DFT results

At the MN15-L level, the point defect C_N (site 5 of 5) in Al2AsGa4N5 [P3m1] (substituted fraction x = 1/15) shows a density of states within about 0.4 eV of the Fermi level of 0.040 states/eV per atom.
At the optB88-vdW level, a neutral Pt vacancy (site 4 of 5) in Y2Pt8P [Cm] (33-atom cell, from the pure elements) (remark: doubtful: it includes the strain energy of another functional's geometry) shows a formation energy of 1.39 eV.
According to DFT (LDA), the O4SnZr(001) surface [C2/c] (7.6 Å slab) has an electron affinity of 4.50 eV.
According to GAM, the neutral point defect Va_Bi in BiCu3O4 [Pm-3n] (32 atoms per supercell) has a density of states within about 0.4 eV of the Fermi level of 0.572 states/eV per atom.
According to PBEsol+DMFT, the point defect Re_Ta in Cr2Ta [Fd-3m] (substituted fraction x = 1/8) has a largest lasting moment of a d shell in the paramagnet of 0.270 μB and a largest instantaneous moment of a d shell of 1.969 μB.
According to DFT (r2SCAN), the GeIn5(100) surface [Cmmm] (10.6 Å slab) has a density of states within about 0.2 eV of the Fermi level of 0.434 states/eV per atom.
According to hybrid DFT (HSE06), a neutral O vacancy (site 2 of 2) in ScCrO3 [Pnma] (40-atom cell, from the pure elements) (remark: not the ground state; doubtful: it includes the strain energy of another functional's geometry) has a formation energy of 5.65 eV.
According to HSE12s+SOC, a thin (100)-oriented layer of CGa2La2Ru2 (ca. 13 Å thick, in the ordered crystal's own setting, outermost Ga sites occupied by Al) has a density of states within about 0.2 eV of the Fermi level of 0.485 states/eV per atom.
At the DFT (r2SCAN) level, CoMo6Pt [P4/mmm] shows a lattice constant a of 3.916 Å and a lattice constant c of 7.724 Å.
At the r2SCAN+D3(BJ) level, AuNbS3 [P21/m] shows a calculated smallest direct gap of 0.371 eV.
At the DFT (PBEsol) level, the neutral point defect Va_Sc (14-fold site) in CSb2Sc4 [I4/mmm] (35-atom cell, chemical potentials of the pure elements) shows a formation energy of 2.20 eV.
At the PBE0 level, the point defect As_P in Ag2NaPS4 [I-42m] (substituted fraction x = 1/4) shows a calculated widest gap near the Fermi level of 3.126 eV and a calculated gap between filled and empty levels of 3.126 eV.
According to hybrid DFT (HSE06), AlFrPo2 [C2/c] has a calculated band gap of 2.13 eV.
According to DFT (PBEsol), the (100) surface of In3Sn [I4/mmm] (9.4 Å film) has a work function of 4.04 eV.
According to DFT (PBEsol), the neutral point defect Ga_Cr in Al2CrGa [I4/mmm] (32 atoms per supercell) has a density of states within about 0.4 eV of the Fermi level of 0.400 states/eV per atom, a spin polarisation near the Fermi level of 4.24 %, a net spin moment of the cell of 2.833 μB and a largest spin moment on one atom of 1.839 μB.
At the PET-MAD-S 1.6 (machine-learned potential) level, the Cs2HPbSb(010) surface [P21/m] (11.6 Å slab) shows a surface energy of 0.33 J/m2.